Simulation summary

| formula | space group | theory | B_0 [GPa] |
|---|---|---|---|
| Ta4CN | No. 164 | DFT (PBEsol) | 281 |
| Cd2SnGeP4 | I-4 | MACE-MPA-0+D3(BJ) (machine-learned potential) | 75 |